Computed values

Cd1 Hg3 S5 Sn1 in No. 160 by GGA-PBEsol (remark: doubtful: the gap is so narrow that the bands may be inverted) => mean electron mass 0.09 electron masses
Ag1 I5 Zn2 in No. 1 by rev-vdW-DF2 => mean electron mass 0.28 electron masses
CsLiSO4 in F-43m by r²SCAN => mean electron mass 0.60 electron masses
Au2 S3 Sc2 Se1 in No. 8 by WC => mean electron mass 1.00 electron masses
Li1 O2 Sc1 in No. 166 by mBJ => mean electron mass 1.80 electron masses
Sr3CaTa2O9 in P-3m1 by OFR2 => mean electron mass 0.64 electron masses
Al3 Bi3 Cd3 S2 Se1 in No. 8 by HSE (remark: doubtful: the gap is so narrow that the bands may be inverted) => mean electron mass 0.05 electron masses
In3AsO4 in P63 by GGA-PBEsol (remark: doubtful) => mean electron mass 0.31 electron masses
C2 Si1 Ti1 in No. 115 by DFT-LDA (remark: doubtful: the gap is so narrow that the bands may be inverted) => mean electron mass 0.50 electron masses
In3Al2P4Sb in Imm2 by r²SCAN => mean electron mass 0.16 electron masses
Al3 As2 Cu1 Se2 in No. 115 by HLE17 => mean electron mass 0.17 electron masses
C5 Si4 Zr1 in No. 156 by optB88-vdW => mean electron mass 0.66 electron masses
ordered SrTe$_{0.25}$S$_{0.75}$ in No. 221 by GGA-PBEsol => mean electron mass 0.37 electron masses
Al3 In1 N8 Sc4 in No. 160 by r²SCAN => mean electron mass 0.43 electron masses
As3 Ir4 Sb1 Se4 in No. 146 by N12 (remark: doubtful) => mean electron mass 0.40 electron masses
Bi1 H4 P3 Ra4 in No. 160 by AM05+SOC => mean electron mass 0.87 electron masses
Al2 Ga1 In2 P3 Sb2 in No. 8 by r²SCAN (remark: doubtful) => mean electron mass 0.12 electron masses
Cd1 Pb1 S1 Te1 in No. 156 by r²SCAN => mean electron mass 0.42 electron masses
Cd1 O5 Si1 Sn1 in No. 15 by r2SCAN+D3(BJ)-ATM => mean electron mass 0.33 electron masses
C1 Li1 Lu1 O6 Si1 in No. 146 by WC (remark: doubtful) => mean electron mass 1.20 electron masses
O6 Sc2 Ti1 Zn1 in No. 148 by MS-B86bl (remark: doubtful) => mean electron mass 1.64 electron masses
Pb1 Se3 Te1 Zn3 in No. 156 by r²SCAN => mean electron mass 0.89 electron masses
Bi1 Br5 Cd1 Cl1 In1 in No. 1 by r²SCAN => mean electron mass 0.97 electron masses
I1 O2 Pb1 Sb1 in No. 63 by r²SCAN (remark: doubtful: two programs disagree under PBEsol) => mean electron mass 0.36 electron masses
InGaSSe in R3m by MGGAC (remark: doubtful) => mean electron mass 0.25 electron masses
As1 Ba4 Bi1 O1 in No. 107 by r2SCAN+D3(BJ)-ATM => mean electron mass 0.24 electron masses
Cd2 In1 Li1 S2 Se2 in No. 42 by r2SCAN+D3(BJ) => mean electron mass 0.19 electron masses
O3 Si1 Zn1 in No. 161 by PBEsol+U => mean electron mass 0.33 electron masses
Mg6HgO7 in R-3m by GGA-PBEsol => mean electron mass 0.59 electron masses
Bi1 K1 S1 Se1 in No. 160 by r²SCAN => mean electron mass 0.23 electron masses
Br2 Pb2 Te1 in No. 166 by optB88-vdW => mean electron mass 0.24 electron masses
Be2Mg2STe3 in Pmm2 by GGA-PBEsol => mean electron mass 0.35 electron masses